Simulation summary

Q: What does r2SCAN give for In2SiF6 in C2/m, #12?
A: The shear modulus is 4 GPa and the Young's modulus is 11 GPa.

Task: estimate the r²SCAN+rVV10 result for CsBa6TiRu4O18 in P-3m1.
Answer: shear modulus 43 GPa and Young's modulus 109 GPa

Q: What does r2SCAN give for ErAgSn in P63mc, #186?
A: The shear modulus is 46 GPa and the Young's modulus is 116 GPa.

Task: estimate the r2SCAN result for Ni2SiP3 in P21, #4.
Answer: shear modulus 49 GPa and Young's modulus 133 GPa

Task: estimate the r²SCAN+rVV10 result for GeAs2O7 in P21/c.
Answer: shear modulus 40 GPa and Young's modulus 97 GPa

Task: estimate the r2SCAN result for Ba5Ge3 in P4/ncc, #130.
Answer: shear modulus 15 GPa and Young's modulus 37 GPa

Task: estimate the r²SCAN+rVV10 result for KIr4Al3Sn in P4/nmm, #129.
Answer: shear modulus 46 GPa and Young's modulus 112 GPa

Task: estimate the r2SCAN result for NaAsS2 in C2/c, #15.
Answer: shear modulus 16 GPa and Young's modulus 39 GPa

Task: estimate the r²SCAN+U result for PtTi13O28 in C2, #5.
Answer: shear modulus 63 GPa and Young's modulus 171 GPa

Task: estimate the r2SCAN result for Th3As5S in Pmmn, #59.
Answer: shear modulus 54 GPa and Young's modulus 137 GPa

Q: What does r2SCAN give for Li3Nb4O8 in P-3m1, #164?
A: The shear modulus is 65 GPa and the Young's modulus is 163 GPa.

Task: estimate the r²SCAN+U result for MgZnMnO4 in P4122, #91.
Answer: shear modulus 83 GPa and Young's modulus 215 GPa